Calculated properties

| Crystal | Symmetry | Method | Result |
|---|---|---|---|
| La$_{2}$RhAu$_{3}$ | Pmm2, no. 25 | r2SCAN meta-GGA | plasma frequency 3.20 eV; v$_{F}$,rms 4.11 ×10⁵ m/s; resistivity–mean free path product (ρλ) 21.5 ×10⁻¹⁶ Ω m²; minimum plasma frequency 2.56 eV; ω$_{p}$,max 3.77 eV; electrical resistivity times electron mean free path (ρ·λ) for transport along the best axis 14.8 ×10⁻¹⁶ Ω m² |
| Fe14CoZn | Cmmm | r2SCAN meta-GGA | plasma frequency 5.24 eV; v$_{F}$,rms 4.72 ×10⁵ m/s; resistivity–mean free path product (ρλ) 11.1 ×10⁻¹⁶ Ω m²; minimum plasma frequency 5.11 eV; ω$_{p}$,max 5.43 eV; electrical resistivity times electron mean free path (ρ·λ) for transport along the best axis 9.25 ×10⁻¹⁶ Ω m² |
| Sc$_{4}$Bi$_{2}$PSe | P2/m, no. 10 | r2SCAN meta-GGA | plasma frequency 3.32 eV; v$_{F}$,rms 5.03 ×10⁵ m/s; resistivity–mean free path product (ρλ) 23.3 ×10⁻¹⁶ Ω m²; minimum plasma frequency 2.75 eV; ω$_{p}$,max 3.61 eV; electrical resistivity times electron mean free path (ρ·λ) for transport along the best axis 20.5 ×10⁻¹⁶ Ω m² |
| Ca3Zn8Sn3 | Immm | r2SCAN meta-GGA | plasma frequency 4.61 eV; v$_{F}$,rms 6.80 ×10⁵ m/s; resistivity–mean free path product (ρλ) 16.8 ×10⁻¹⁶ Ω m²; minimum plasma frequency 3.36 eV; ω$_{p}$,max 5.46 eV; electrical resistivity times electron mean free path (ρ·λ) for transport along the best axis 12.2 ×10⁻¹⁶ Ω m² |
| Y$_{5}$Au$_{2}$Sn | I4/mcm, no. 140 | r2SCAN meta-GGA | plasma frequency 2.23 eV; v$_{F}$,rms 2.32 ×10⁵ m/s; resistivity–mean free path product (ρλ) 24.2 ×10⁻¹⁶ Ω m²; minimum plasma frequency 1.95 eV; ω$_{p}$,max 2.36 eV; electrical resistivity times electron mean free path (ρ·λ) for transport along the best axis 21.5 ×10⁻¹⁶ Ω m² |
| Pt$_{3}$Bi$_{2}$Te$_{2}$ | C2/m, no. 12 | r2SCAN meta-GGA | plasma frequency 4.40 eV; v$_{F}$,rms 5.94 ×10⁵ m/s; resistivity–mean free path product (ρλ) 16.2 ×10⁻¹⁶ Ω m²; minimum plasma frequency 3.48 eV; ω$_{p}$,max 5.22 eV; electrical resistivity times electron mean free path (ρ·λ) for transport along the best axis 12.2 ×10⁻¹⁶ Ω m² |
| TiCu$_{4}$ZnAl$_{2}$ | P4/mmm, no. 123 | r2SCAN meta-GGA | plasma frequency 4.86 eV; v$_{F}$,rms 5.49 ×10⁵ m/s; resistivity–mean free path product (ρλ) 12.6 ×10⁻¹⁶ Ω m²; minimum plasma frequency 4.14 eV; ω$_{p}$,max 5.18 eV; electrical resistivity times electron mean free path (ρ·λ) for transport along the best axis 11.5 ×10⁻¹⁶ Ω m² |
| europium-intercalated graphite (EuC$_{6}$) | - | r2SCAN meta-GGA | plasma frequency 4.83 eV; v$_{F}$,rms 6.44 ×10⁵ m/s; resistivity–mean free path product (ρλ) 14.3 ×10⁻¹⁶ Ω m²; minimum plasma frequency 1.47 eV; ω$_{p}$,max 5.82 eV; electrical resistivity times electron mean free path (ρ·λ) for transport along the best axis 9.96 ×10⁻¹⁶ Ω m² |
| Au8GeSb2 | C2/m | r2SCAN meta-GGA | plasma frequency 5.32 eV; v$_{F}$,rms 8.55 ×10⁵ m/s; resistivity–mean free path product (ρλ) 15.5 ×10⁻¹⁶ Ω m²; minimum plasma frequency 4.40 eV; ω$_{p}$,max 6.09 eV; electrical resistivity times electron mean free path (ρ·λ) for transport along the best axis 12.4 ×10⁻¹⁶ Ω m² |
| A15 V$_{3}$As | - | r2SCAN meta-GGA | plasma frequency 2.31 eV; v$_{F}$,rms 2.55 ×10⁵ m/s; resistivity–mean free path product (ρλ) 24.5 ×10⁻¹⁶ Ω m² |
| La$_{2}$RuPd$_{3}$As$_{4}$ | P$\bar{4}$m2, no. 115 | r2SCAN meta-GGA | plasma frequency 2.72 eV; v$_{F}$,rms 4.37 ×10⁵ m/s; resistivity–mean free path product (ρλ) 32.0 ×10⁻¹⁶ Ω m²; minimum plasma frequency 2.32 eV; ω$_{p}$,max 2.90 eV; electrical resistivity times electron mean free path (ρ·λ) for transport along the best axis 27.8 ×10⁻¹⁶ Ω m² |
| SrY$_{12}$Co$_{6}$ | Im$\bar{3}$, no. 204 | r2SCAN meta-GGA | plasma frequency 1.43 eV; v$_{F}$,rms 1.93 ×10⁵ m/s; resistivity–mean free path product (ρλ) 50.0 ×10⁻¹⁶ Ω m²; degree of spin polarization of the current -2 % |
| CrB-type ZrAl | Cmcm | r2SCAN meta-GGA | plasma frequency 4.50 eV; v$_{F}$,rms 5.12 ×10⁵ m/s; resistivity–mean free path product (ρλ) 13.1 ×10⁻¹⁶ Ω m²; minimum plasma frequency 3.34 eV; ω$_{p}$,max 6.06 eV; electrical resistivity times electron mean free path (ρ·λ) for transport along the best axis 7.32 ×10⁻¹⁶ Ω m² |
| CuAu$_{3}$Zn | C2/c, no. 15 | r2SCAN meta-GGA | plasma frequency 8.14 eV; v$_{F}$,rms 12.4 ×10⁵ m/s; resistivity–mean free path product (ρλ) 9.36 ×10⁻¹⁶ Ω m²; minimum plasma frequency 7.42 eV; ω$_{p}$,max 8.73 eV; electrical resistivity times electron mean free path (ρ·λ) for transport along the best axis 8.05 ×10⁻¹⁶ Ω m² |
| Sc$_{12}$RhIn$_{3}$ | P4/mmm, no. 123 | r2SCAN meta-GGA | plasma frequency 1.75 eV; v$_{F}$,rms 1.86 ×10⁵ m/s; resistivity–mean free path product (ρλ) 33.3 ×10⁻¹⁶ Ω m²; minimum plasma frequency 1.64 eV; ω$_{p}$,max 1.80 eV; electrical resistivity times electron mean free path (ρ·λ) for transport along the best axis 30.0 ×10⁻¹⁶ Ω m² |
| Ag$_{2}$Zn$_{9}$Al | P4/mmm, no. 123 | r2SCAN meta-GGA | plasma frequency 8.35 eV; v$_{F}$,rms 11.8 ×10⁵ m/s; resistivity–mean free path product (ρλ) 8.86 ×10⁻¹⁶ Ω m²; minimum plasma frequency 7.11 eV; ω$_{p}$,max 8.91 eV; electrical resistivity times electron mean free path (ρ·λ) for transport along the best axis 7.97 ×10⁻¹⁶ Ω m² |